Calculated properties

According to r2SCAN ΔSCF, a Ga atom (neighbours O at 1.88, 1.89, 2.08 and 2.22 Å; H at 1.54 Å; nearest metal Zn at 2.90 Å; 1.54 Å from the defect) at interstitial H (charge -1; as H on metal; nearest metals Ga at 1.5 Å, Zn at 2.3 Å, Ga at 2.5 Å, Ga at 2.9 Å and Zn at 3.0 Å) in amorphous InGaZnO$_{4}$ (remark: not checked against measurements; a learned potential made the glass; the structure isn't a minimum in HSE06; usually not the lowest form at this charge; without the cell's charged background, about 0.2 eV higher per unit of positive charge) has a core-level Ga 2p binding-energy shift (relative to its element's mean in the defect-free film) of -0.19 eV.